Calculated properties

RbLiBeTe2 [Cmme] (gap: HSE06, wavelength: 589, thickness: 500) was studied in an independent-particle absorption spectrum (r²SCAN+rVV10, shifted to HSE06's gap), where its computed absorption onset relative to the band gap equals 0.62 eV, its index of refraction at 589 nm equals 2.39 and its Δn at 589 nm equals 0.082.